When a Ga atom (bonded to 4 O; 3.71 Å from the defect) at an O vacancy holding two H (charge +2; as one H on metal and a hydroxyl; the missing O was bonded to 3 In and 1 Ga; nearest metals In at 2.1 Å, In at 2.2 Å, Ga at 2.3 Å, In at 2.4 Å and Ga at 3.4 Å) in amorphous form of InGaZnO4 is calculated with r2SCAN (remark: such values missed their lab check; a learned potential made the glass), the quadrupole interaction constant C_Q of the ⁷¹Ga nucleus is -18.9 MHz and the ηQ is 0.41.